DFT results

crystal  symmetry  theory  mean atomic volume [A^3/atom]
AlMgCaBa  F4̄3m  r2SCAN meta-GGA  33
Ce₂SrK₃S₆  C2/m  r2SCAN+rVV10  28